DFT results

Q: What does r2SCAN+rVV10 give for NaSnP (space group P63mc)?
A: The E_f is -0.4 eV/atom.

Task: estimate the HSE06+D3 result for CdAl2SeS3 (space group Pnma).
Answer: E_f -1.0 eV/atom